Calculated properties

[r2SCANh] alpha-TeO2 in P41212, Cd substituting for Te, 1 in 16: calculated largest E_g near the Fermi energy = 2.812 eV, calculated E_LUMO − E_HOMO = 0.203 eV [lab value: undoped TeO2 (P41212): optical gap = 3.5 eV]
[sX-LDA] CsSSnTe2 in P-1, K replacing Cs, 25% K: calculated largest E_g near the Fermi energy = 1.110 eV, calculated E_LUMO − E_HOMO = 1.110 eV